Calculated properties

- tetragonal Ir$_{3}$MoTi$_{4}$ (I4/mmm): DFT-PBEsol elastic constant C33 402.9 GPa, elastic constant C44 100.5 GPa, Poisson's ratio (Hill average) 0.342, longitudinal speed of sound in a polycrystal 5.334 km/s, transverse speed of sound in a polycrystal 2.612 km/s, elastic Debye temperature 357.0 K